First-principles data

When a magnesium-on-tin substitution (Mg_Sn) in pyrite-type SnO₂ [No. 205] (1 in 16) is calculated with DFT (LDA) (remark: doubtful: it includes the strain energy of another functional's geometry), the substitution energy is 1.7 eV.
We ran DFT-PBEsol on a selenium-on-chlorine substitution (Se_Cl) in ordered Ba₂AsCl₀.₅I₀.₅ [No. 10] (1 in 4) and found that its substitution energy is 1.4 eV.
When a copper-on-silver substitution (Cu_Ag) in La₆AuAg [No. 12] (1 in 4) is calculated with DFT-r2SCAN, the substitution energy is 0.1 eV.
We ran PET-OMAD-S (machine-learned potential) on a tin-on-indium substitution (Sn_In) (site 1 of 2) in Au₁₂CuIn₃ [No. 123] (1 in 6) and found that its substitution energy is 0.3 eV.
When a substitutional zirconium atom (Zr_Ta) (16-fold site) in Ta [No. 194] (1 in 36) is calculated with DFT-HSE06, the substitution energy is 0.3 eV.
When Rh substituting for Ga in zinc-blende GaSb [F-43m] (1 in 16) is calculated with DFT-PBEsol (remark: doubtful), the substitution energy is 1.2 eV.
When a tellurium-on-phosphorus substitution (Te_P) in NaCl-type YP (1 in 16) is calculated with LAK (remark: doubtful: it includes the strain energy of another functional's geometry), the substitution energy is 0.6 eV.
We ran SevenNet-0+D3(BJ) (machine-learned potential) on F substituting for O (next to 1 Mg, 2 Sn and 1 Zn) in MgZn3Sn2O8 [C2/m] (1 in 16) and found that its substitution energy is 0.4 eV.
We ran r²SCAN+SOC on a mercury-on-aluminum substitution (Hg_Al) (4-fold site) in Ba₄CaInAl₅ [No. 187] (1 in 20) (remark: doubtful: it includes the strain energy of another functional's geometry) and found that its substitution energy is -0.3 eV.
When a tellurium-on-chlorine substitution (Te_Cl) (site 1 of 2) in Cs₄AuHCl₂ [No. 10] (1 in 8) is calculated with r²SCAN+D4, the substitution energy is 3.4 eV.
We ran DFT-r2SCAN on a gallium-on-zinc substitution (Ga_Zn) (site 2 of 4) in Hg₃Zn₄Te₇ [No. 1] (1 in 8) (remark: doubtful) and found that its substitution energy is 1.0 eV.
We ran WC on a nitrogen-on-phosphorus substitution (N_P) in B8 AlP (1 in 24) (remark: doubtful: it includes the strain energy of another functional's geometry) and found that its substitution energy is -0.2 eV.
When an aluminum-on-thallium substitution (Al_Tl) (site 1 of 2) in TlInBr₃ [No. 146] (1 in 6) is calculated with DFT (LDA) (remark: doubtful: it includes the strain energy of another functional's geometry), the substitution energy is 1.2 eV.
When a sodium-on-barium substitution (Na_Ba) (site 2 of 2) in Ba₂ZnO₃ [No. 15] (1 in 8) is calculated with rVV10 (remark: doubtful: it includes the strain energy of another functional's geometry), the substitution energy is 3.9 eV.
We ran r²SCAN+SOC on a gold-on-ruthenium substitution (Au_Ru) (next to 6 Ru and 8 V) in V₂Ru₃Zn [No. 123] (1 in 12) (remark: doubtful: it includes the strain energy of another functional's geometry) and found that its substitution energy is 1.2 eV.
We ran PET-OMAD-S (machine-learned potential) on a lead-on-gallium substitution (Pb_Ga) in Na₅GaGe₂ [No. 11] (1 in 4) and found that its substitution energy is 0.7 eV.
When a hafnium-on-zirconium substitution (Hf_Zr) in Zr₂MoFe₃ [No. 166] (1 in 12) is calculated with DFT-PBEsol (remark: doubtful: it relaxed to a cell whose proportions differ from the given one's by over 8%), the substitution energy is -0.1 eV.
When a cobalt-on-ruthenium substitution (Co_Ru) in NaBa₃RuO₆ [No. 167] (1 in 4) is calculated with r²SCAN+rVV10 (remark: not the ground state), the substitution energy is 1.9 eV.
We ran DFT-r2SCAN on a chlorine-on-oxygen substitution (Cl_O) in alpha-PbO₂ [No. 60] (1 in 16) and found that its substitution energy is 1.1 eV.
We ran MACE-MPA-0 (machine-learned potential) on a gold-on-magnesium substitution (Au_Mg) in MgSeO₄ [No. 62] (1 in 8) and found that its substitution energy is 6.9 eV.
When a gold-on-platinum substitution (Au_Pt) in Zr₄PtGa₃ [No. 25] (1 in 4) is calculated with DFT-r2SCAN, the substitution energy is 1.2 eV.
We ran MS-PBEl on a silicon-on-gallium substitution (Si_Ga) (9-fold site) in LaPt₆Ga₄ [No. 187] (1 in 12) (remark: doubtful: it includes the strain energy of another functional's geometry) and found that its substitution energy is -0.5 eV.
When Ta substituting for Hf in HfTiCu3 [P4/nmm] (1 in 8) is calculated with r²SCAN+SOC (remark: doubtful: it includes the strain energy of another functional's geometry), the substitution energy is 0.8 eV.
When a phosphorus-on-germanium substitution (P_Ge) (site 2 of 3) in Sn₂Ge₃Si₇ [No. 6] (1 in 6) is calculated with DFT-r2SCAN (remark: doubtful), the substitution energy is 0.6 eV.
We ran r²SCAN+rVV10 on a scandium-on-bismuth substitution (Sc_Bi) (site 2 of 2) in GeBi₄Te₇ [No. 164] (1 in 12) (remark: doubtful) and found that its substitution energy is -2.8 eV.
We ran DFT-HSE06 on Br substituting for I (site 1 of 2) in a sheet of ZrI2 (1 in 24) and found that its substitution energy is -0.5 eV.
When an yttrium-on-lanthanum substitution (Y_La) in LaRuFeSi₂ [No. 119] (1 in 5) is calculated with SevenNet-0 (machine-learned potential), the substitution energy is -0.1 eV.
We ran r²SCAN+SOC on a cadmium-on-magnesium substitution (Cd_Mg) (12-fold site) in Mg₆ZnIn₂ [No. 189] (1 in 18) (remark: doubtful: it includes the strain energy of another functional's geometry) and found that its substitution energy is 0.1 eV.
When a silver-on-nickel substitution (Ag_Ni) in Fe₄NiAl₅ [No. 123] (1 in 4) is calculated with DFT-PBEsol, the substitution energy is 1.5 eV.
When a rubidium-on-cesium substitution (Rb_Cs) in CsCaAt₃ [No. 194] (1 in 6) is calculated with DFT-PBEsol (remark: doubtful: a reported test of magnetic order or of stability may not show what is said of it), the substitution energy is 0.3 eV.
When an aluminum-on-silver substitution (Al_Ag) in α-AgGaO₂ (1 in 7) is calculated with DFT-r2SCAN, the substitution energy is -0.7 eV.
When a bismuth-on-antimony substitution (Bi_Sb) in BaLaSb [No. 139] (1 in 10) is calculated with r²SCAN+SOC, the substitution energy is 0.5 eV.